Simulation summary

The nearest metal to an H on metal at interstitial H (charge -1) in amorphous In-Zn oxide (In:Zn = 2:1) was studied in HSE06 on r2SCAN geometries (remark: such values missed their lab check, which had only other elements; a learned potential made the glass; some sites aren't minima in HSE06; most sites probably have a lower form), where its ¹¹⁵In NMR quadrupolar coupling magnitude abs(C_Q), averaged over 4 In sites equals 296 MHz, its smallest absolute ¹¹⁵In quadrupole coupling constant C_Q among 4 sites where the atom is In equals 240 MHz, its ¹¹⁵In nuclear quadrupole coupling constant C_Q (absolute value, maximum over 4 indium sites) equals 397 MHz and its 1σ spread in the magnitude of C_Q(¹¹⁵In) across 4 In sites equals 70 MHz.
A Ga atom (neighbours O at 1.80, 1.83 and 1.90 Å; H at 1.64 Å; nearest metal Zn at 3.07 Å; 1.64 Å from the defect) at an O vacancy holding two H (charge +2; as one H on metal and a hydroxyl; the missing O was bonded to 2 Ga and 1 Zn; nearest metals Ga at 1.8 Å, Zn at 1.9 Å, Ga at 2.4 Å, In at 2.8 Å and Zn at 3.6 Å) in amorphous InGaZnO₄ quenched at 270 K/ps was studied in LAK ΔSCF on r2SCAN geometries (remark: not checked against measurements; a learned potential made the glass; includes a lasting rearrangement of the glass; without the cell's charged background, about 0.2 eV higher per unit of positive charge), where its E_B(Ga 2p) − ⟨E_B(Ga 2p, defect-free film)⟩ equals 0.26 eV.
F on O's site in amorphous In-Zn oxide (In:Zn = 5:1) (at an O site originally bonded to In at 2.10 Å, In at 2.11 Å, In at 2.15 Å) was studied in r2SCAN (remark: a learned potential made the glass; not checked against measurements; one site in one model; may include the glass's own relaxation; the ion has left its site, so it's more like an interstitial near a neutral vacancy; in a larger cell the conduction band may take its electrons), where its trap depth E_c − E_t (-/+) equals -1.45 eV.
Within ωB97M(2)//PBE0-D3(BJ), the gas-phase reaction WCl5(NiPr2) → WCl5 + NiPr2 (remark: not checked against measurements; spin-orbit coupling is treated only roughly) is found to have a reaction enthalpy for bond cleavage at 298 K of 199.4 kJ mol⁻¹.